Calculated properties

| compound | space group | system | theory | remark | result |
|---|---|---|---|---|---|
| RhSi | Pnma | Rh-Si divacancy | r2SCAN | this method missed its lab check on diffusion in compounds; a lower path may exist | activation energy for diffusion along c (formation + migration), stoichiometric crystal at 300 °C 5.55 eV |
| surface Ca vacancy on Ca/Si-terminated CaSi(001) (CrB structure) | - | bulk-truncated surface | RPBE | the same calculation in r2SCAN missed its lab check on pure metals' adatoms; its lowest form is Si vacancy plus Si on Ca's site; a lower path may exist; may not be converged with the cell's size; this ideal face wouldn't be stable in equilibrium | sum of formation and migration energies for diffusion across [100], stoichiometric composition at 300 °C 3.08 eV |
| IrSi | Pnma | substitutional Si on the Ir sublattice paired with a single Ir vacancy | PBEsol | the same calculation in r2SCAN missed its lab check on diffusion in compounds; the perfect crystal would probably distort at 0 K; a lower path may exist; the crystal distorts easily, so it may depend on the cell; may not be converged with the cell's size | activation energy for diffusion along a (formation + migration), stoichiometric crystal at 300 °C 7.96 eV; Q_b (formation plus migration), stoichiometric composition at 300 °C 7.30 eV; activation energy for diffusion along c (formation + migration), stoichiometric crystal at 300 °C 7.87 eV |
| HfSi2 | Cmcm | vacancy on the silicon sublattice | RPBE | the same calculation in r2SCAN missed its lab check on diffusion in compounds | activation energy for diffusion along c (formation + migration), stoichiometric crystal at 300 °C 0.89 eV |